SnO$_2$ (tetragonal, P42/mnm) with 3.12% Zr occupancy of the Sn site (8.6×10²⁰ cm⁻³), periodically repeated neutral dopants, lattice constants fixed at the undoped r2SCAN values, no SOC
functional: DFT (r2SCAN)
remark: not checked against measurements
mean energy of the Zr d level in the conduction band (above the valence band edge): 4.46 eV
bottom of the Zr d level in the conduction band (above the valence band edge): 4.31 eV
top of the Zr d level in the conduction band (above the valence band edge): 4.90 eV
filling of the Zr d level in the conduction band: 0.0 %
share on Zr of the Zr d level in the conduction band: 53 %

SnO2 (P42/mnm) with Zr on 4.17% of the Sn sites (1.1×10²¹ cm⁻³), periodic array of neutral dopants, at the undoped r2SCAN lattice, no spin-orbit coupling
functional: DFT (r2SCAN)
remark: not checked against measurements
mean energy of the Zr d level in the conduction band (above the valence band edge): 5.18 eV
bottom of the Zr d level in the conduction band (above the valence band edge): 4.35 eV
top of the Zr d level in the conduction band (above the valence band edge): 5.67 eV
filling of the Zr d level in the conduction band: 0.0 %
share on Zr of the Zr d level in the conduction band: 56 %

heavily zirconium-doped β-Ga$_2$O$_3$ (C2/m) with dopants occupying 8.33% of the gallium sites (3.2×10²¹ atoms/cm³), periodic supercell, dopant charge state q = 0, site next to 6 O, undoped r2SCAN cell parameters, SOC not included
functional: HSE06 on r2SCAN geometries
remark: not checked against measurements
mean energy of the Zr d level in the conduction band (above the valence band edge): 6.71 eV
bottom of the Zr d level in the conduction band (above the valence band edge): 6.38 eV
top of the Zr d level in the conduction band (above the valence band edge): 7.00 eV
filling of the Zr d level in the conduction band: 0.0 %
share on Zr of the Zr d level in the conduction band: 67 %